| formula | symmetry | case | theory | remark | result |
|---|---|---|---|---|---|
| h-BN | - | defect pair of Mg at the B position and N on the B site, at the measured lattice, charge +2, spin 1/2, about C1 symmetry, nucleus: N with 3 B at 1.44 to 1.46 Å, 2.41 Å from the atom with the most spin | PBEsol on HSE06 geometries | - | isotropic ¹⁴N hyperfine coupling a 5.55 MHz; axial ¹⁴N hyperfine coupling b (A∥ = a + 2b) 2.79 MHz; quadrupole coupling eQVzz/h of ¹⁴N 0.32 MHz; net spin on the atom (in its Voronoi cell) 0.048 electrons |
| beta-Ga2O3 | - | Ta at the Ga position, charge +1, spin 1/2, on the Ga site with 6 O at a mean 2.00 Å, about Cs symmetry, nucleus: Ta with 6 O at 1.97 to 2.14 Å, part of the defect and with the most spin | HSE06 | transition-metal guests' couplings missed their lab check; sensitive to the k-mesh; rough, as it's sensitive to the k-mesh; the orbital term is left out, and may be large; the isotropic part lacks core polarization; in a test radical the isotropic part was over 25% off the all-electron value | axial ¹⁸¹Ta hyperfine coupling b (A∥ = a + 2b) -74.3 MHz |
| RuO2 | P42/mnm, #136 | F at a vacancy trap on the Ru sublattice | PBEsol on rescaled r2SCAN geometries | not checked against measurements; run without spin, though r2SCAN would give the crystal moments | log10 of the vacancies per host atom needed to trap half of the F (100 °C) -25.5; log10 of the vacancies per host atom needed to trap half of the F (400 °C) -14.1; log10 of the vacancies per host atom needed to trap half of the F (800 °C) -8.8 |
| near-interface trivalent germanium (two Ge back bonds, one O back bond), Al2O3 on Ge(001) | - | 0.3 Å into the Ge from interface 2, the lower (001) face of Ge against Al2O3, total charge 0, reaction: Ge• + NH3 → Ge-NH2 + H | HISS | one path at one site in one model; the bonds that change differ from those named; the released atom ends up bonded, not free; not checked against measurements | energy of the final state relative to the neutral dangling bond alone and NH3 in the gas 0.64 eV |